Computed values

KLaZr2Se6 (P4/mmm, No. 123), at 3 GPa / PBEsol / dilatation ΔV/V: -4.172 %